{"formula": "Gd2Ti2O7", "sg": "Fd-3m", "case": "(110) surface", "xc": "r2SCAN", "ionization potential [eV]": 5.9}
{"formula": "scheelite-type potassium pertechnetate", "case": "(001)-oriented surface", "xc": "r2SCAN", "ionization potential [eV]": 7.9}
{"formula": "Y2SeS2", "sg": "Pnma", "case": "(100) surface", "xc": "r2SCAN", "ionization potential [eV]": 5.8}
{"formula": "Na4LiF5", "sg": "Immm, no. 71", "case": "(010)-oriented surface", "xc": "r2SCAN", "ionization potential [eV]": 7.1}
{"formula": "ZnInSbTe", "sg": "R3m, no. 160", "case": "(11-20)-oriented surface", "xc": "r²SCAN+rVV10", "ionization potential [eV]": 5.0}
{"formula": "Pb2TeSe", "sg": "R-3m, no. 166", "case": "(10-14)-oriented surface", "xc": "r²SCAN+rVV10", "ionization potential [eV]": 4.7}
{"formula": "Li2AgF6", "sg": "P4_2/mnm, no. 136", "case": "(101)-oriented surface", "xc": "r2SCAN", "ionization potential [eV]": 8.2}
{"formula": "C2H7B7P2ICl", "sg": "P21/c", "case": "(10-2) surface", "xc": "r2SCAN", "ionization potential [eV]": 6.2}
{"formula": "ZrRhBi", "sg": "F-43m", "case": "(110) surface", "xc": "r2SCAN", "ionization potential [eV]": 4.0}